{"compound": "V4O7F5", "space_group": "P1, triclinic", "method": "r2SCAN+U", "electron effective mass along [110] [mₑ]": 0.62, "effective electron mass at 2° to the [101] direction [mₑ]": 27}
{"compound": "YPdGa2", "space_group": "Cmcm", "method": "r2SCAN", "Y 4d projected DOS at the Fermi level (states/eV per Y atom)": 0.64, "Pd 4d projected DOS at the Fermi level (states/eV per Pd atom)": 0.17, "Ga 4s projected DOS at the Fermi level (states/eV per Ga atom)": 0.028, "Ga 4p projected DOS at the Fermi level (states/eV per Ga atom)": 0.27}